Calculated properties

According to DFT-HSE06, CsTa(PO4)2 (space group C2/m) has an electronic dielectric constant of 2.67, a n of 1.63, an optical anisotropy Δn of 0.072, a R (below E_g) of 0.058 and an electronic part of the polarisability (α_el) of 17.3 Å³ per formula unit.